YPdIn2 (#63)
functional: r²SCAN
absorption cross section per unit volume of a small sphere in water from 400 to 700 nm: 17 μm²/μm³
absorption cross section per unit volume of a small sphere in water from 700 to 1350 nm: 5.5 μm²/μm³

Ni3SiB (#12)
functional: r²SCAN
E_f: -0.36 eV per atom